First-principles data

At the DFT-r2SCAN level, a Zn atom (bonded to 4 O; 3.10 Å from the defect) at an O vacancy holding two H (charge 0; as two H on metals; the missing O was bonded to 1 Ga and 3 Zn; nearest metals Ga at 1.8 Å, Zn at 2.1 Å, Zn at 2.2 Å, Zn at 3.1 Å and Zn at 3.2 Å) in non-crystalline Ga-Zn oxide of metal composition Ga:Zn = 1:2 (remark: not checked against measurements; a learned potential made the glass; includes a lasting rearrangement of the glass; with the core hole its sign may differ) shows an initial-state Zn 1s binding-energy shift (relative to its element's mean in the defect-free film) of 0.42 eV and an initial-state Zn 1s binding-energy shift (relative to the same atom without the defect) of 0.52 eV.
At the RPBE at r²SCAN's lattice level, Al on Ga's site next to interstitial N in wurtzite GaN (P63mc) (charge +2, C1 symmetry, local vibrational mode: the 3rd highest of 8) (remark: may lie within the host's longitudinal optical band) shows a harmonic wavenumber (72-site cell, one k-point) of 775 cm-1.
At the r²SCAN+rVV10//rev-vdW-DF2 level, the reaction Pt(CH3)3(Cp)* → Pt(CH3)2(Cp)* + CH3* on Si-terminated PtSi(011) (axes b < a < c) precovered with 3.8 N(CH3)2 per nm² (surface cell area 1.58 nm²) (remark: the same calculation in rev-vdW-DF2 missed its lab check on clean surfaces' barriers) shows an activation barrier from the adsorbed reactant of 0.91 eV and an energy of the transition state relative to the gas-phase reactant of 0.31 eV.
According to ωB97M-V/SMD//B3LYP-D4 with 12 explicit outer waters, the aqueous equilibrium [VO(H2O)5]²⁺ + C2H4O7P2⁴⁻ ⇌ [VO(C2H5O7P2)(OH)(H2O)2]²⁻ + 2 H2O (ligand, in any protonation state: 1-hydroxyethane-1,1-diphosphonate) (remark: this method missed its lab check; the method's mean absolute error on like measurements is 2.5 log units; a structure keeps a stray imaginary mode) has a log10 of the binding constant at 25 °C of 19.3 and a standard Gibbs energy of reaction at 25 °C of -110.2 kJ/mol.
At the DD-PBE0 on HSE06 geometries level, Si on C's site next to interstitial O in 4H-SiC (P63mc) (4H polytype, charge +1, spin 1/2, on the quasi-cubic site of C, about C1 symmetry, nucleus: O with 3 Si at 1.63 to 1.96 Å, part of the defect, 1.63 Å from the atom with the most spin) (remark: this charge is never the stable one) shows an isotropic ¹⁷O hyperfine coupling a of -69.8 MHz, an axial ¹⁷O hyperfine coupling b (A∥ = a + 2b) of -11.7 MHz, a quadrupole coupling eQVzz/h of ¹⁷O of 5.38 MHz and a net spin on the atom (in its Voronoi cell) of 0.079 electrons.
At the r²SCAN+rVV10 level, the band of the antisymmetric C-H stretch of CH3 bonded to Ir (2 modes per cell) at the reacting site before the step Me* + H* → CH4 (earlier: CH4 dissociates at a bond to H) on adsorbate-free Ir(111) (cell area 1.0 nm²) shows a mean length of the stretching bonds of 1.091 Å and a Cartesian force constant between the bond's two atoms (along the bond) of 30.5 eV/Å².
At the r²SCAN with a full core hole level, an O atom (neighbours In at 2.13 Å (which has 6 O), In at 2.14 Å (6 O), In at 2.21 Å (6 O)) in non-crystalline In–Ga–Zn oxide with [In]:[Ga]:[Zn] = 4:1:1 (non-defective cell, melt-quench realization 1, spectrum broadened by 1 eV, photon energies calibrated using the experimental ZnO peak) (remark: such values missed their lab check; a learned potential made the glass) shows an onset of the O K-edge absorption (where the cross-section reaches 0.25 Mb) of 531.17 eV, a centroid of the O K-edge absorption (over 528 to 548 eV) of 537.77 eV, a peak energy of the O K-edge absorption (1st of 2 peaks) of 533.1 eV and a peak energy of the O K-edge absorption (2nd of 2 peaks) of 536.7 eV.
According to r²SCAN ΔSCF on r²SCAN+rVV10 geometries, a C atom (bonded to 3 H and C; one of 2 alike) of intact adsorbed SiH3(NEt2) on Ru(0001) with 1 ML of H in fcc sites (adsorbed at an areal density of 0.99/nm²) (remark: not checked against measurements) has an initial-state part of the C 1s shift (relative to C bonded to 3 H and C in gaseous SiH3(NEt2), after adding the adsorbate-free surface's work function) of 0.96 eV.
According to PBEsol on r²SCAN geometries, the recoil ejection of SiH2F from the surface of H-covered Si(111) (one H on each first-layer Si) after incorporating 3.5 HF units per nm² of surface (COM kick to SiH$_2$F along the outward normal, 1 Si-Si bond to slab, group's Si at depth 0.64 Å from topmost atom, A$_{cell}$ = 1.15 nm², T = 0 K) (remark: the same calculation in r2SCAN missed its lab check on differences between elements' cohesive energies) has a frozen-atom removal energy (to take neutral SiH2F far away with every atom frozen) of 3.12 eV.
According to PBEsol ΔSCF on r²SCAN geometries, the boron-germanium pair ($\mathrm{B_{Al}}$–$\mathrm{Ge_{Al}}$) in w-AlN (charge +1, atom: B with 4 N at 1.64 to 1.78 Å, part of the defect) (remark: such values missed their lab check, which had only other elements) has a core-level B 1s binding-energy shift (relative to B on Al's site at charge 0) of 0.57 eV.
At the DFT-HSE06 level, a ruthenium-for-titanium substitution ($\mathrm{Ru_{Ti}}$) in rhombohedral TiBaO$_3$ (μ$_i$ = μ$_i$(pure element) for every species) (remark: a hybrid suits this metal reservoir poorly; not checked against measurements) shows a formation energy with Fermi level in mid gap of 6.83 eV, a most stable charge with Fermi level in mid gap of 0.00 e, a formation energy with Fermi level at valence band top (charge +4) of 3.77 eV, a formation energy with Fermi level at valence band top (charge +3) of 3.82 eV, a formation energy with Fermi level at valence band top (charge +2) of 4.17 eV and a formation energy with Fermi level at valence band top (charge +1) of 4.80 eV.
According to DFT-r2SCAN, Te on Ge's site at the perfect screw dislocation in Ge (Fd-3m) (Burgers vector 1/2⟨110⟩, line along ⟨110⟩, core structure: glide set, reconstructed with a double period, one defect per 16.1 Å of line) (remark: not checked against measurements) has a transition level above the bulk valence band (+2/+1, in the bulk) of 0.32 eV.